First-principles data

Within r²SCAN, the (311) facet of cubic Cu3Ge (Pm-3m) (d_slab = 6.6 Å) is found to have a density of states within about 0.2 eV of the Fermi level of 0.332 states/eV per atom.